Simulation summary

lithium thioantimonate in I-42m, No. 121 / PBEsol / cell volume per atom 21.4 Å^3/atom
Zn5AuCu2 in I4/mmm, on the lattice of Pd5AuCu2 / r2SCAN / density of states within about 0.2 eV of the Fermi energy 0.238 states/eV per atom
AgBiSe in Pnma, No. 62 / SOGGA / computed E_g 0.00 eV
Cd2BiSbO6 in R-3, No. 148 / SevenNet-0 (machine-learned potential) / Voigt–Reuss–Hill shear modulus 53.48 GPa / VRH Young's modulus 140.5 GPa / elastic constant C11 227.1 GPa / elastic constant C12 113.4 GPa / elastic constant C13 81.94 GPa / elastic constant C33 156.3 GPa
Ag2Cu5 in I4/mmm, No. 139 / r2SCAN / density of states within about 0.2 eV of the Fermi energy 0.283 states/eV per atom
ZrMo2SiC4 in P3m1, No. 156, biaxially strained by +0.5% in the (10-10) plane / PBEsol / lowest zone-centre optic mode frequency (negative when imaginary) 82.71 cm^-1
rock-salt titanium nitride / PBEsol / crystal density 5.523 g/cm^3 / nearest-neighbor distance averaged over all atoms 2.103 Å / lattice parameter a 4.206 Å / average distance from the Ti site to its 6 nearest neighbors 2.103 Å [measured: density = 5.44 g/cm³ (cubic, theoretical (X-ray) density), a = 4.24 Å]
BaLaHf2O6 in P4/mmm / MACE-MPA-0 (machine-learned potential) / cell volume per atom 14.5 Å^3/atom
ordered Mo2.5W0.5Pt in C2/m, No. 12 / MACE-MPA-0 (machine-learned potential) / formation energy per atom 0.01 eV/atom
Pb3CdTe4 in Pmmm, No. 47, biaxially strained by -1% in the (001) plane / HSE06 / computed E_g 0.00 eV
BaCdPt2In in F222 / PBEsol (remark: doubtful: the k-mesh, or the interpolation on it, may be too coarse) / lattice parameter a 6.247 Å / lattice parameter b 6.264 Å
Cd4MgSeTe4 in R3m, No. 160 / HSE06 / formation energy per atom -0.71 eV/atom